* NbNi3Ga2 [No. 123]: r2SCAN reflectance (450 nm) 47 %, reflectance (550 nm) 44 %, reflectance (633 nm) 43 %, reflectance (650 nm) 45 %
* TiNi4Ir [No. 216]: r2SCAN reflectance (450 nm) 63 %, reflectance (550 nm) 62 %, reflectance (633 nm) 63 %, reflectance (650 nm) 62 %
* V5Ir [No. 65]: r2SCAN reflectance (450 nm) 56 %, reflectance (550 nm) 59 %, reflectance (633 nm) 64 %, reflectance (650 nm) 64 %
* ZrNiAu [I4mm]: r2SCAN reflectance (450 nm) 49 %, reflectance (550 nm) 50 %, reflectance (633 nm) 48 %, reflectance (650 nm) 48 %
* Sc4MgNi5 [No. 123]: r2SCAN reflectance (450 nm) 38 %, reflectance (550 nm) 36 %, reflectance (633 nm) 47 %, reflectance (650 nm) 49 %
* Sc4Ni2PtAu [R-3m]: r2SCAN reflectance (450 nm) 31 %, reflectance (550 nm) 38 %, reflectance (633 nm) 43 %, reflectance (650 nm) 45 %
* Ca2Ag12Al5 [No. 166]: r2SCAN reflectance (450 nm) 66 %, reflectance (550 nm) 73 %, reflectance (633 nm) 77 %, reflectance (650 nm) 78 %
* Ba2Ni5Sn4 [No. 12]: r2SCAN reflectance (450 nm) 39 %, reflectance (550 nm) 41 %, reflectance (633 nm) 48 %, reflectance (650 nm) 49 %
* Y2IrB10 [No. 55]: r2SCAN reflectance (450 nm) 34 %, reflectance (550 nm) 36 %, reflectance (633 nm) 35 %, reflectance (650 nm) 35 %
* Sr2RuRh3Si4 [No. 115]: r2SCAN reflectance (450 nm) 40 %, reflectance (550 nm) 43 %, reflectance (633 nm) 45 %, reflectance (650 nm) 45 %
* LaY6Se8 [No. 225]: r2SCAN+rVV10 reflectance (450 nm) 11 %, reflectance (550 nm) 7 %, reflectance (633 nm) 27 %, reflectance (650 nm) 35 %
* Zr2NiSiP [No. 194]: r2SCAN reflectance (450 nm) 43 %, reflectance (550 nm) 45 %, reflectance (633 nm) 48 %, reflectance (650 nm) 49 %